Calculated properties

| compound | symmetry | system | functional | remark | result |
|---|---|---|---|---|---|
| SmOBr | P4/nmm, No. 129 | - | r2SCAN+rVV10 | 4f levels left out | calculated monolayer band gap 5.30 eV; calculated monolayer direct band gap 5.33 eV |
| BeTe | P-3m1, No. 164 | - | r2SCAN+rVV10 | - | electron affinity (EA) of a single layer 2.63 eV; overall nucleus-to-nucleus thickness of the 2D sheet 3.41 Å; monolayer strain on release from the crystal 0.0 %; bulk layer spacing d 6.98 Å; shortest distance between atoms in adjacent layers 4.23 Å |
| CaFe$_3$O$_5$ | Cmcm, No. 63 | (001) face, terminated by a half-occupied layer of Fe over O | r2SCAN+U | - | mean in-plane tensile surface stress 0.9 N/m |
| Ni$_3$C | R-3c, No. 167 | (10-10) face, terminated by Ni$_3$C over Ni$_3$C | DFT-r2SCAN | - | surface energy σ 2.32 J/m2 |